Computed values

Q: What does DFT-r2SCAN give for diffusion of the Si self-interstitial along the (114)[1-10] symmetric tilt grain boundary in C11b WSi2 (remark: not checked against measurements; may depend on the cell's width)?
A: The migration barrier in the easiest direction minus the bulk's, plus the segregation energy is -3.76 eV.